Computed values

formula	symmetry	theory	remark	formation energy per atom [eV atom⁻¹]
RuRh2Ga3	P4/mmm	HSE06 hybrid DFT	doubtful: it includes the strain energy of another functional's geometry	-0.82
CsNa2TaS4	I-42m	MACE-MPA-0 (machine-learned potential)	-	-1.21
Ag6InAl	R-3	r2SCAN+SOC	-	0.01
VMo4Sn	Cmmm	MACE-MPA-0 (machine-learned potential)	-	0.09